Calculated properties

## clean (2×2)-reconstructed GaAs(111)B surface, neutral O atom on As's site, cell cross-section 1.66 nm² parallel to the surface
r²SCAN+rVV10 results
remark: includes a rearrangement of the surface
d̄(O–host), top layer, threefold site: 1.96 Å
average bond distance ⟨r⟩ to the surrounding host atoms for O in the third atomic plane: 2.12 Å